Computed values

We ran r²SCAN ΔSCF on a metal with a share of the trapped electrons at an O vacancy holding one H (charge -1; with two electrons trapped on metals) in a-InGaZnO (In:Ga:Zn = 4:1:1) (remark: not checked against measurements; a learned potential made the glass; without the cell's charged background, about 0.2 eV higher per unit of positive charge; some sites may ionize in a larger cell; some sites aren't minima in HSE06; some sites include a lasting rearrangement of the glass; most sites are probably less stable than at charge +1) and found that its core-level Ga 2p binding-energy shift (relative to its element's mean in the defect-free film, mean over 4 sites where that is Ga) is -0.33 eV, its core-level Ga 2p binding-energy shift (relative to its element's mean in the defect-free film, lowest of 4 sites where that is Ga) is -0.64 eV and its core-level Ga 2p binding-energy shift (relative to its element's mean in the defect-free film, highest of 4 sites where that is Ga) is -0.02 eV.

We ran HSE06 on r²SCAN+rVV10 geometries on ZrO$_2$:(Ga,F) in the polar Pca2₁ phase, 12.5% cation-site Ga and 6.25% anion-site F (stress-free, one quasi-random Zr28Ga4O60F4 cell, uniform polarization reversal through the tetragonal structure) and found that its calculated band gap (at the transition state) is 5.59 eV.

When dissociative electron attachment to gas-phase SeO$_2$Cl yielding Cl⁻ and SeO$_2$ is calculated with PBE0-D3(BJ)//ωB97X-D3(BJ) (remark: not checked against measurements), the thermochemical threshold energy at 0 K is -2.65 eV.

We ran r²SCAN + Boltzmann transport on hcp Ru(0001) with one adsorbed Ta atom per cell (101 Å² surface cell) (remark: this method missed its lab check) and found that its diffuseness 1 - p of electron scattering (share of drift momentum lost, 0 if specular) is 0.493, its added resistivity times thickness per surface of a thick film is 3.53 μΩ cm nm, its diffuse-scattering cross-section per defect is 46.4 Å² and its rise in resistivity times thickness over the clean surface's, scaled to one defect per nm² is 3.32 μΩ cm nm.